Within r2SCAN ΔSCF, a vacancy on the oxygen sublattice (VO) in monoclinic hafnium(IV) oxide (P2_1/c) (charge 0, on the O site with 4 Hf at 2.14 to 2.25 Å, atom: Hf with 6 O at 2.04 to 2.23 Å, 2.1 Å from the defect) (remark: such values missed their lab check, which had only other elements; the frozen core may make Hf's shifts 10 to 20% too large) is found to have a ΔE_B(Hf 4f) relative to the perfect crystal of -0.70 eV, an initial-state Hf 4f binding-energy shift with respect to the pristine crystal of -0.28 eV and a screening contribution to the Hf 4f binding-energy shift with respect to the pristine crystal of -0.42 eV.

Within PBEsol ΔSCF on r2SCAN geometries, a vacancy of O next to a vacancy of Zr in HfZrO4 (Pc) (polar orthorhombic phase, Hf and Zr in alternate (001) planes, charge -2, on the O site with 2 Zr at 2.04 to 2.16 Å and 1 Hf at 2.13 Å, atom: Hf with 6 O at 2.00 to 2.16 Å, 2.3 Å from the defect) (remark: such values missed their lab check, which had only other elements; the frozen core may make Hf's shifts 10 to 20% too large) is found to have a ΔE_B(Hf 4f) relative to the perfect crystal of -0.04 eV.

Within HSE06 ΔSCF, a Hf atom (bonded to 6 O at 1.99 to 2.25 Å; 2.4 Å from the defect's centre; 0.5 Å into the amorphous HfO2 from the interface) at an O vacancy (charge 0; 1.6 Å into the amorphous In3GaZn2O8 from the interface) in a stack of amorphous HfO2/amorphous In3GaZn2O8 heterostructure (remark: atoms' shifts narrowly missed their lab check; one small model of the interface; the frozen core made Hf's shifts 21% too large in test molecules) is found to have a Hf 4f BE shift vs. the same atom without the defect of -0.27 eV.

Within HSE06 ΔSCF on HSE06+D3(BJ) geometries, a Hf atom (bonded to 8 O at 2.06 to 2.30 Å; 5.6 Å into the amorphous HfO2 from the interface) in a stack of amorphous HfO2 on monolayer MoS2 (remark: atoms' shifts narrowly missed their lab check; one small model of the interface; the frozen core made Hf's shifts 21% too large in test molecules) is found to have a core-level shift (CLS) of Hf 4f from its mean binding energy at interior sites of the amorphous HfO2 of 0.03 eV.

Within PBEsol ΔSCF on r2SCAN geometries, a vacancy of Hf in HfSiO4 (I41/amd) (charge -2, atom: Hf with 7 O at 1.96 to 2.22 Å, 3.6 Å from the defect) (remark: such values missed their lab check, which had only other elements; the frozen core may make Hf's shifts 10 to 20% too large) is found to have a ΔE_B(Hf 4f) relative to the perfect crystal of -0.70 eV.

A Hf atom (bonded to 6 O at 1.99 to 2.63 Å; 2.1 Å from the defect's centre; 2.8 Å into the amorphous HfO2 from the interface) at an O vacancy (charge 0; 1.7 Å into the amorphous HfO2 from the interface) in a stack of amorphous HfO2/amorphous Al2O3 heterostructure was studied in HSE06 ΔSCF (remark: atoms' shifts narrowly missed their lab check; one small model of the interface; the frozen core made Hf's shifts 21% too large in test molecules), where its Hf 4f BE shift vs. the same atom without the defect equals -0.37 eV.

Within r2SCAN ΔSCF, a Hf atom (bonded to 1 F at 2.02 Å and 5 O at 2.02 to 2.19 Å; bonded to the added F; 3.1 Å into the monoclinic HfO2(010) from the electrode's outer plane) at F on O's site (1.6 Å into the monoclinic HfO2(010) from the electrode's outer plane) in a stack of monoclinic HfO2(010) sandwiched between TiN(001) electrodes with an excess of 7.5 O atoms/nm² (remark: atoms' shifts narrowly missed their lab check; one small model of the interface; the shift's zero is unsure by a few tenths of an eV; the frozen core made Hf's shifts 21% too large in test molecules) is found to have a Hf 4f binding energy minus its mean over atoms 3 to 5.5 Å from the metal in monoclinic HfO2(010) without the defect of 0.25 eV.

A Hf atom (bonded to 8 O at 2.06 to 2.31 Å; 5.6 Å into the amorphous HfO2 from the interface) in a stack of amorphous HfO2 on monolayer WSe2 was studied in HSE06 ΔSCF on HSE06+D3(BJ) geometries (remark: atoms' shifts narrowly missed their lab check; one small model of the interface; the frozen core made Hf's shifts 21% too large in test molecules), where its core-level shift (CLS) of Hf 4f from its mean binding energy at interior sites of the amorphous HfO2 equals 0.44 eV.

A Hf atom (bonded to 7 O at 2.00 to 2.30 Å; bonded to the added O; 2.7 Å into the monoclinic HfO2(010) from the electrode's outer plane) at interstitial O (1.5 Å into the monoclinic HfO2(010) from the electrode's outer plane) in a stack of sandwich of m-phase HfO2(010) between tungsten (110) slabs (oxygen content raised by 5.6 atoms per nm²) was studied in r2SCAN ΔSCF (remark: atoms' shifts narrowly missed their lab check; one small model of the interface; without the defect, a final state screened by an electron from the metal, up to 1 eV under the poorly screened one; a final state screened by an electron from the metal, up to 1 eV under the poorly screened one; the frozen core made Hf's shifts 21% too large in test molecules), where its Hf 4f BE shift vs. the same atom without the defect equals -0.01 eV.

Within LAK ΔSCF on r2SCAN geometries, a Hf atom (bonded to 7 O at 2.00 to 2.27 Å; 5.2 Å into the monoclinic HfO2(010) from the electrode's outer plane) in a stack of monoclinic HfO2(010) between Pt(111) electrodes (remark: atoms' shifts narrowly missed their lab check; one small model of the interface; the shift's zero is unsure by a few tenths of an eV; the frozen core made Hf's shifts 21% too large in test molecules) is found to have a Hf 4f binding energy shift relative to the average in monoclinic HfO2(010) at 3 to 5.5 Å from the metal of -0.01 eV.

Within r2SCAN ΔSCF on HSE06 geometries, a Hf atom (bonded to 8 O at 2.09 to 2.74 Å; 3.0 Å into the amorphous HfO2 from the interface at the N face (000-1) of GaN) in a stack of HfO2 on GaN(0001) (remark: atoms' shifts narrowly missed their lab check; one small model of the interface; the frozen core made Hf's shifts 21% too large in test molecules) is found to have a core-level shift (CLS) of Hf 4f from its mean binding energy at interior sites of the amorphous HfO2 of 0.63 eV.

A Hf atom (bonded to 7 O at 2.05 to 2.23 Å; 1.8 Å into the amorphous HfO2 from the interface) in a stack of HfO2 on the In-terminated InP(001) surface was studied in PBEsol ΔSCF on HSE06 geometries (remark: atoms' shifts narrowly missed their lab check; one small model of the interface; the frozen core made Hf's shifts 21% too large in test molecules), where its core-level shift (CLS) of Hf 4f from its mean binding energy at interior sites of the amorphous HfO2 equals -0.26 eV, its initial-state (IS) term of the Hf 4f core-level shift (CLS) with the mean line inside the amorphous HfO2 taken as zero equals -0.17 eV and its screening contribution to the Hf 4f binding energy shift relative to the average in the amorphous HfO2 interior equals -0.09 eV.

A Hf atom (bonded to 5 O at 1.93 to 2.21 Å; 0.5 Å into the amorphous SiO2 from the SiO2/HfO2 interface nearest the channel's upper face) in a stack of Al-incorporated HfO2/SiO2 on Si(001) was studied in HSE06 ΔSCF (remark: atoms' shifts narrowly missed their lab check; one small model of the interface; a final state kept from drawing electrons into an empty level; the frozen core made Hf's shifts 21% too large in test molecules; includes this model's interface dipole), where its core-level shift (CLS) of Hf 4f from its mean binding energy at interior sites of the amorphous HfO2 equals -0.56 eV.

Within PBEsol ΔSCF on HSE06 geometries, a Hf atom (bonded to 5 O at 1.93 to 2.25 Å; 2.4 Å from the defect's centre; 0.5 Å into the amorphous HfO2 from the interface) at an O vacancy with added 2 H (charge +4; 1.2 Å into the amorphous InGaZn4O7 from the interface) in a stack of amorphous HfO2/amorphous InGaZn4O7 heterostructure (remark: atoms' shifts narrowly missed their lab check; one small model of the interface; includes a wider rearrangement of the stack; the passivant doesn't stay bonded at the defect; the frozen core made Hf's shifts 21% too large in test molecules) is found to have a Hf 4f BE shift vs. the same atom without the defect of 0.65 eV, an initial-state contribution to the Hf 4f core-level shift relative to the same atom without the defect of 0.67 eV and a final-state relaxation contribution to the Hf 4f BE shift vs. the same atom with no defect of -0.02 eV.